Si0.5Ge0.5(100)-(2×1), with one Cl on each dimer atom versus amorphous SiO2 with 4.1 OH per nm², initial uptake of PCl3 with no inhibitor, partial pressure of the precursor: 10 Pa by transition-state theory on optB88-vdW//r2SCAN+rVV10 (no better than guessing on published processes) (remark: r2SCAN+rVV10 missed its lab check on sticking probabilities; first steps on ideal surfaces, not a film's selectivity; one patch of a glass that a learned potential made; the limits are for a further step that takes 1 s or no time; the slab has a lower form; this approach missed its lab check on selectivity) => lower limit of [log10 R<sub>uptake</sub>(Cl-terminated SiGe) − log10 R<sub>uptake</sub>(SiO<sub>2</sub>)] at 400 °C -12.8, lower limit of [log10 R<sub>uptake</sub>(Cl-terminated SiGe) − log10 R<sub>uptake</sub>(SiO<sub>2</sub>)] at 500 °C -12.9, lower limit of [log10 R<sub>uptake</sub>(Cl-terminated SiGe) − log10 R<sub>uptake</sub>(SiO<sub>2</sub>)] at 600 °C -13.0, upper bound of the log10 uptake rate on chlorine-terminated SiGe relative to SiO<sub>2</sub> at 400 °C -6.3, upper bound of the log10 uptake rate on chlorine-terminated SiGe relative to SiO<sub>2</sub> at 500 °C -5.5, upper bound of the log10 uptake rate on chlorine-terminated SiGe relative to SiO<sub>2</sub> at 600 °C -4.9